Calculated properties

Q: What does vdW-DF-cx give for Pb3Ti2O7 (lead titanium oxide) (I4/mmm, tetragonal)?
A: The V/N is 13.2 A^3/atom.